Simulation summary

- TiSiO4 (C2): RPBE (remark: doubtful) conduction-band effective mass 6.06 mₑ
- ordered Ge0.5Sn1.5C3 (R3m): LDA mean density of states in a window of roughly ±0.2 eV centred on EF 0.150 states/eV per atom